Calculated properties

Crystal, Space group, Case, Method, Result, experiment
double perovskite Sr2CaUO6, -, "neutral vacancy on the O sublattice, O-rich", r²SCAN, formation enthalpy 5.16 eV, -
Ag7Cd4ZnSi4S16, P1, -, r2SCANh, formation energy -0.59 eV per atom, -
As2TeSe2, C2/m, -, HSE, computed direct band gap 0.94 eV; computed band-gap energy (incl. SOC) 0.70 eV, "As2TeSe2 (amorphous): optical gap 1.0 eV (298 K, photon energy where absorption coefficient is about 8 cm-1, optical transmission)"
HfPtZn, Cmcm, (001) surface, r²SCAN, electron work function 4.23 eV, -
Zn2Ti3O8, P63mc, Al interstitial, "r2SCAN, against HSE06's band edges", "ionization energy of the deepest defect level, measured from the nearer band edge 0.74 eV", -
SrNi4O8, R-3m, -, r2SCAN+U+rVV10, cell volume per atom 12.6 A^3/atom, -
graphitic ZnO, -, -, r2SCAN+rVV10, ρ 6.03 g/cc; cohesive energy 3.88 eV per atom, "ZnO (P63mc): cohesive energy 3.78 eV per atom (heats of formation); ZnO (hexagonal, P63mc): density 5606 kg/m³ (293 K)"
orthorhombic InS, Pnnm, -, DD-RSH-CAM with spin-orbit coupling, computed energy by which the lowest direct gap exceeds the band gap with the DD-RSH-CAM functional 0.59 eV, -
AgGaTeS, Cc, -, DD-r2SCANH with spin-orbit coupling, computed band gap 1.74 eV, -
CaZnTi2O6, R3, -, r²SCAN, cell volume per atom 11.1 A^3/atom, -
K3Au4, Immm, (121) surface, r²SCAN, electron work function 3.03 eV, -
Rb2InGe4As7, Cm, -, r2SCAN+rVV10, formation energy -0.26 eV per atom, -